Calculations on triclinic Pd$_{5}$Se$_{2}$ (P-1) with r²SCAN yield a density of states within about 0.4 eV of the Fermi level of 0.593 states/eV per atom.